DFT results

According to HSE06-D3(BJ)//r²SCAN+rVV10, the reaction OctPO3H2 → C8H18O3P* + H* (by O-H scission, opening one of the surface's Si-N bonds; OctPO3H2 = octylphosphonic acid) on amorphous Si3N4 with 4.3 NH2 and 4.3 NH per 100 Å² of surface (2.33 nm² periodic slab model) (remark: not checked against measurements; its edge-sharing tetrahedra may be unusually reactive; one patch of a glass that a learned potential made; the slab has a lower form) has a reaction energy to the adsorbed products, relative to the separated reactants of -2.12 eV.

According to CCSD(T)//ωB97X-D3(BJ), the gas-phase dissociative electron attachment e⁻ + RuBr3 → RuBr2 + Br⁻ (remark: not checked against measurements) has a thermochemical threshold Eth(0 K) of -1.31 eV.

At the optB88-vdW//rev-vdW-DF2 level, Co(cyclo[CCHCHCHCH])Cp adsorbed on Co/Si-terminated CoSi(100) (remark: the same calculation in rev-vdW-DF2 missed its lab check) shows an E_f [reference phases: Co(s), CH4(g), H2(g)] of 10.10 eV.

At the harmonic transition-state theory on r²SCAN+rVV10//rev-vdW-DF2 level, the reaction Al(acac)I2* → AlI2* + acac* on Al-terminated θ-CuAl2(001) (acac: acetylacetonate) (remark: the same calculation in rev-vdW-DF2 missed its lab check on barriers; DFT didn't follow the whole path) shows a log10 of the reactive sticking probability at 300 °C of 0.0.

According to r²SCAN+rVV10, a surface O atom (bonded to 3 Mo, and to Si of the adsorbate; 0.3 Å above the adsorbate-free surface's top heavy atom) beside reacted SiHMe3 (split into C3H9Si (on O) and H (on Mo)) on Mo(110)-(2×1)-O (θ = 1/2, 3-fold hollow sites) (adsorption density 0.89 nm⁻²) (remark: other products may be lower) has a shortest O–Mo bond length of 2.12 angstrom, a largest bond length d(O–Mo) of 2.25 angstrom and an interatomic distance of the O-Si bond (substrate to adsorbate) of 1.71 angstrom.

According to a collision-limit estimate on r²SCAN-D4//PBE0-D3(BJ), the gas-phase reaction InMe2(SH) → InMe2 + SH (remark: not checked against measurements) has a log10 k∞ (s⁻¹), upper bound, 200 °C of -18.4, a log10 k∞ (s⁻¹), upper bound, 300 °C of -12.1 and a log10 k∞ (s⁻¹), upper bound, 400 °C of -7.7.

At the r²SCAN on HSE06 geometries level, C_O in sapphire (aluminum(III) oxide) (charge -1, spin 1/2, about C2 symmetry, nucleus: O with 4 Al at 1.85 to 1.96 Å, 2.73 Å from the atom with the most spin, mean of 2 alike) shows a ¹⁷O CQ of 2.21 MHz and an atomic spin population (Voronoi partitioning) of 0.041 electrons.

According to harmonic transition-state theory on rev-vdW-DF2, Al(Me-amd)Cl2* → Al(Me-amd)Cl* + Cl* on the Al/Ir-terminated IrAl(110) surface (Me-amd: N,N'-dimethylacetamidinate) (remark: this method missed its lab check on barriers) has a log10 of the forward rate constant in s⁻¹ at 200 °C of 10.1, a log10 of the forward rate constant in s⁻¹ at 300 °C of 10.7, a log10 of the forward rate constant in s⁻¹ at 400 °C of 11.1, a log10(k_rev/s⁻¹) at 300 °C, per site at unit coverages of 11.0 and a log10 of the reactive sticking probability at 300 °C of 0.0.

At the HSE06 on r²SCAN geometries level, an In atom (bonded to 6 O; 2.94 Å from the defect) at interstitial H (charge +1; as a hydroxyl; nearest metals Ga at 2.4 Å, Ga at 2.4 Å, In at 2.9 Å, In at 3.1 Å and Ga at 3.1 Å) in amorphous In-Ga-Zn oxide (In:Ga:Zn = 2:2:1) (remark: such values missed their lab check, which had only other elements; a learned potential made the glass) shows a ¹¹⁵In C_Q of -148 MHz.

According to HSE06, wurtzite Zn0.67Mg0.33O with Ga on 12.5% of the cation sites and compensating vacancies on 6.25% of the cation sites (stress-free, one quasi-random Zn23Mg16Ga6O48 cell, single domain) (remark: not checked against measurements) has an elastic modulus C11 of 190 GPa, an elastic modulus C12 of 101 GPa, an elastic modulus C13 of 88 GPa, an elastic modulus C33 of 150 GPa and an elastic modulus C44 of 45 GPa.

According to DD-RSH-CAM, Na_i in tungstenite (tungsten(IV) sulfide) (P6_3/mmc, #194) (remark: a lower state may be missing; this method missed its lab check) has an upper limit of the stable charge-state range of 1 e and a lowest stable charge state of 0.00 e.

At the r²SCAN+rVV10 level, a full inhibitor layer of ethanol (bound by EtOH → C2H5O* + H*) on clean TiSi2(001) with the C54 structure (1.57 nm² supercell, coverage of 5.1 molecules/nm²) (remark: the slab has a lower form) shows an electronic work function (eWF) of 3.39 eV.